Calculated properties

- rhombohedral dibismuth tritelluride, point defect N_i: r2SCAN+rVV10 d_min(N–Te), q = 0 2.00 Å, d_min(N–Te), q = -1 2.06 Å